{"formula": "Cu3Bi", "sg": "P-3m1, trigonal", "xc": "r²SCAN+rVV10", "electric field gradient (EFG) V_zz at bismuth nuclei [×10²¹ V/m²]": -2.57, "asymmetry parameter of the electric field gradient at Bi": 0.00, "unsigned quadrupole coupling constant (QCC) of Bi [MHz]": 26.2, "highest ν_NQR(Bi) [MHz]": 4.37}
{"formula": "sodium manganese dioxide", "sg": "Pmmn, orthorhombic", "xc": "r²SCAN+U", "E_hull [meV atom⁻¹]": 0.0, "D_calc [g/cm3]": 4.23, "experiment": "density 4.2 g/cm³ (β)"}
{"formula": "Dy2OS2", "sg": "P21/c, monoclinic", "xc": "DFT-r2SCAN", "stiffness coefficient c46 [GPa]": -1.0}
{"formula": "C3H14FGe2InN2O7", "sg": "P-1, triclinic", "xc": "r²SCAN+rVV10", "stiffness coefficient c24 [GPa]": -7.8, "stiffness coefficient c25 [GPa]": -2.1, "stiffness coefficient c26 [GPa]": 1.3, "stiffness coefficient c34 [GPa]": -0.8, "stiffness coefficient c35 [GPa]": 3.9, "stiffness coefficient c36 [GPa]": -3.4}
{"formula": "CoSbP", "sg": "Pbca", "xc": "r²SCAN shifted to the HSE06 gap", "refractive index at 589 nm for light polarized along a": 5.31, "n (E ∥ b, λ = 589 nm)": 5.29, "refractive index n in the crystallographic c direction at λ = 589 nm": 6.11}
{"formula": "C20H32Ag2N6O6P2", "sg": "P-1, triclinic", "xc": "r²SCAN+rVV10 shifted to the HSE06 gap", "photon energy at which the direct absorption coefficient reaches 1 μm⁻¹ [eV]": 3.82, "theoretical E_onset − E_g [eV]": 0.24, "photon energy at which the direct absorption coefficient reaches 10 μm⁻¹ [eV]": 4.54, "direct absorption coefficient at 589 nm [per μm]": 0.00, "limiting efficiency of a 0.5-micrometre-thick solar cell based on the direct absorption spectrum [%]": 0.4}
{"formula": "Ca4RhAg", "sg": "C2/c, monoclinic", "xc": "DFT-r2SCAN", "resistivity–mean free path product along the worst axis [×10⁻¹⁶ Ω m²]": 31.2}
{"formula": "RbNaPH", "sg": "P3m1", "xc": "DFT-HSE06", "theoretical E_gap [eV]": 1.90}
{"formula": "Rb3TlO2", "sg": "Pmmn, orthorhombic", "xc": "r²SCAN+rVV10", "E(VB) − E(VB−1) [eV]": 0.00}
{"formula": "GeP4", "sg": "P21/c, monoclinic", "xc": "DFT-r2SCAN", "resistivity–mean free path product along the worst axis [×10⁻¹⁶ Ω m²]": 71.1}
{"formula": "Ni2PdSn4", "sg": "R-3m, rhombohedral", "xc": "DFT-r2SCAN", "unsigned quadrupole coupling constant (QCC) of Pd [MHz]": 147, "highest ν_NQR(Pd) [MHz]": 44.0}
{"formula": "Ba4SbS2", "sg": "Cmcm, orthorhombic", "xc": "r²SCAN+rVV10", "DOS at E_F [per eV per atom]": 0.093}
{"formula": "C22H36N2O8S2", "sg": "P-1, triclinic", "xc": "r²SCAN+rVV10 shifted to the HSE06 gap", "refractive index at 53° from [001] at a wavelength of 589 nm": 1.57, "index of refraction at 36° to the b-axis for a wavelength of 589 nm": 1.73, "refractive index at 38° from [001] at a wavelength of 589 nm": 1.89}
{"formula": "KTbP4O12", "sg": "P21, monoclinic", "xc": "DFT-r2SCAN", "electric field gradient (EFG) V_zz at potassium nuclei [×10²¹ V/m²]": 2.45, "asymmetry parameter of the electric field gradient at K": 0.74, "unsigned quadrupole coupling constant (QCC) of K [MHz]": 3.58, "highest ν_NQR(K) [MHz]": 1.94}
{"formula": "Tm6FeSb2", "sg": "P-62m, hexagonal", "xc": "r²SCAN+rVV10", "average QTAIM charge of Tm [e]": 1.12, "average QTAIM charge of Fe [e]": -2.64, "average QTAIM charge of Sb [e]": -2.03}
{"formula": "YNp2O6", "sg": "P-3m1, trigonal", "xc": "DFT-r2SCAN", "absolute local spin moment on Np including SOC [μ_B]": 2.07, "spin contribution to the total magnetic moment with SOC [μB per formula unit]": 4.77}
{"formula": "Na2GeAs2", "sg": "Ibam", "xc": "r²SCAN+rVV10", "electron mass parallel to the b-axis [m_e]": 0.46, "electron effective mass along the a axis [m_e]": 0.48, "electron m* (∥ c) [m_e]": 1.8}
{"formula": "AuZn", "sg": "I41/amd", "xc": "DFT-r2SCAN", "average imaginary part of the interband relative permittivity (800–2500 nm)": 27}
{"formula": "Fe11Ti5O24", "sg": "P1, triclinic", "xc": "r²SCAN+U", "average QTAIM charge of Fe [e]": 1.73, "average QTAIM charge of Ti [e]": 2.35, "average QTAIM charge of O [e]": -1.28}
{"formula": "CaLa3Ru", "sg": "Pm-3m, cubic", "xc": "DFT-r2SCAN", "colour parameter L*": 77, "a* value": -3, "CIELAB yellow-blue coordinate b*": 2, "C* (CIELAB color)": 4}
{"formula": "Ir2TiAl", "sg": "I4/mmm, tetragonal", "case": "193Ir Mössbauer spectrum", "xc": "DFT-r2SCAN", "isomeric shift of iridium referred to Ir metal [mm/s]": 0.41}
{"formula": "TaFe2Pt", "sg": "I-4m2, tetragonal", "xc": "DFT-r2SCAN", "spectral position of the reflectivity minimum [nm]": 540, "reflectance at the local minimum of the reflection spectrum [%]": 51}
{"formula": "ZrRuRhGa", "sg": "F-43m, cubic", "xc": "DFT-r2SCAN", "free-carrier plasma frequency [eV]": 1.51, "rms electron group velocity at E_F [×10⁵ m/s]": 4.24, "ρ_0λ product [×10⁻¹⁶ Ω m²]": 99.6}
{"formula": "Zr3NiPt2Zn2Al", "sg": "Amm2, orthorhombic", "xc": "DFT-r2SCAN", "average QTAIM charge of Zr [e]": 1.70, "average QTAIM charge of Ni [e]": -1.64, "average QTAIM charge of Pt [e]": -2.27, "average QTAIM charge of Zn [e]": -0.17, "average QTAIM charge of Al [e]": 1.42}